Formula & Theory & Remark & Rate per path of descending the step by a hop (25 °C) [s⁻¹] & Rate per path of descending the step by a hop (100 °C) [s⁻¹] & Rate per path of descending the step by a hop (250 °C) [s⁻¹] & Rate per path of descending the step by a hop (400 °C) [s⁻¹] \\
\hline
single W adatom at a close-packed step of Cu(100) & transition-state theory on r2SCAN+rVV10 & this method missed its lab check on barriers; the adatom is metastable, as it's lower once it enters or rearranges the surface; functionals disagree on its spin & 2.6e-07 & 0.0018 & 43 & 11000 \\